Simulation summary

| Compound | Symmetry | System | Method | Remark | Result |
|---|---|---|---|---|---|
| AlN | P63mc | recoiling N atom, wurtzite structure, bonded to 4 Al, 192-atom cell at 0 K, kicked about 3° off [11-20], 38° from pointing at a bonded neighbour, on a line that passes 0.2 Å from the N atom 3.1 Å ahead, one trajectory after a recoil of 20.6 eV | HSE06 on r2SCAN geometries | not checked against measurements | stored energy of the relaxed damage 9.02 eV |
| Nb2N | No. 162 | interstitial Mo (Mo_i) | PBEsol on r2SCAN geometries | not checked against measurements; a lower, disordered structure isn't counted | heat of solution of Mo from bulk molybdenum 6.72 eV |
| [Mn(NH3)2(OH)(H2O)2]+ in aqueous media | - | trigonal bipyramidal, sextet | ωB97M-V/SMD//B3LYP-D4 with no outer waters | - | highest occupied molecular orbital (HOMO) energy -9.051 eV; LUMO eigenvalue (state may have diffuse character) 0.545 eV; ΔE_solv (continuum model) -346.6 kJ mol⁻¹; dipole moment relative to the centre of mass 11.77 D |
| Al3Zr | No. 221 | Al monovacancy (VAl) | RPBE + transition-state theory with r2SCAN vibrations | the same calculation in r2SCAN missed its lab check on diffusion in compounds | lg D of the migrating defect, D in cm² s⁻¹, 300 °C -9.7 |
| gaseous GeF(OH)3 | - | name: fluorotrihydroxygermane | ωB97M-V//ωB97X-D3(BJ) | - | O 2p weight in the hole orbital created by vertical ionization 97 %; root-mean-square radius of the orbital emptied on vertical ionisation 1.8 Å |
| amorphous indium-gallium oxide (3:1 In:Ga) | - | In atom (bonded to 6 O; to 5 O without the defect; 3.88 Å from the defect) at interstitial H (charge +1; as a hydroxyl; nearest metals In at 2.6 Å, In at 2.7 Å, In at 2.8 Å, In at 2.9 Å and In at 3.0 Å) | r²SCAN | not checked against measurements; a learned potential made the glass; includes a lasting rearrangement of the glass; without the cell's charged background, about 0.2 eV higher per unit of positive charge; with the core hole its sign may differ | In 1s XPS binding energy shift (initial-state approximation) referenced to the mean of all In sites in the defect-free film 0.14 eV; In 1s binding energy shift in the initial-state approximation, relative to the same atom without the defect 0.09 eV |
| Al substituting for Cu at the coincidence interface of Al-terminated θ-CuAl2(001) with two sheets of graphene | - | one antisite atom per 1.08 nm², matched at 3:20 surface cells, rotated by 15°, graphene strained by 3.5% and -0.4% | r2SCAN+rVV10 | not checked against measurements; an idealized interface, with no sites tried inside the graphene | E_seg^FS, antisite from bulk CuAl2 to the CuAl2 fracture surface (negative = binding) -0.04 eV |
| the gas-phase reaction Co(iPr-amd)3 + H2O → Co(OH)(iPr-amd)2 + HiPr-amd | - | iPr-amd: N,N'-diisopropylacetamidinato | ωB97M(2)//PBE0-D3(BJ) | not checked against measurements; the saddle lies below the separated products; the products need a change of spin; the barrier from the reactants' complex may be much higher | enthalpy of activation, ΔH‡, at T = 298 K for a single step, with separated reactants as the zero of enthalpy 93.6 kJ mol⁻¹ |
| layered hexagonal (held flat) Al0.75Sc0.25N with B on 8.33% of the cation sites | - | clamped to the wurtzite phase's (0001) plane at -2% biaxial strain, one quasi-random Al32Sc12B4N48 cell | HSE06 on r2SCAN+rVV10 geometries | not checked against measurements | highest occupied eigenvalue with the wurtzite film's set to zero (anion alignment) 0.09 eV; ΔEc (conduction-band edge minus that of the wurtzite film, anion-referenced) -0.24 eV |
| surface reaction SiH2Cl2(ad) → SiHCl2(ad) + H(ad) on the Si termination of C54-TiSi2(111) in the presence of 10.3 preadsorbed Cl atoms per nm² | - | periodic surface cell of 1.36 square nanometres | RPBE//rev-vdW-DF2 | the layer has a lower arrangement that the search missed; the surface itself rearranges; counts from the reactant's rearranged layer; the top may be too high, as its layer is in a higher form than the reactant's; may include a further rebuilding of the surface | apparent activation barrier, referenced to the gas-phase reactant 2.55 eV |
| monoclinic ZrO2, space group P21/c, doped with zinc (6.25% of cation sites) and containing 3.12% compensating oxygen vacancies | - | relaxed lattice parameters and positions (zero stress), one Zr30Zn2O62 SQS, no configurational averaging | LDA | not checked against measurements | ε∞ (mean) 5.19 |
| Si vacancy near the interface of SiO2 on 4H-SiC(11-20) | - | 6.8 Å past interface 2 into 4H-SiC, position bonded to 4 carbon atoms | HSE06 | one site in one model; this method missed its lab check | Fermi level above the 4H-SiC VBM at which charge states -1 and -2 have equal formation energy 2.43 eV; EC − ε(-1/-2) of 4H-SiC 0.70 eV; (-1/-2) charge transition level above the a-SiO2 VBM 4.57 eV; CTL (-1/-2) depth below the a-SiO2 CBM 2.91 eV; Fermi level above the 4H-SiC VBM at which charge states -2 and -3 have equal formation energy 2.74 eV; EC − ε(-2/-3) of 4H-SiC 0.39 eV |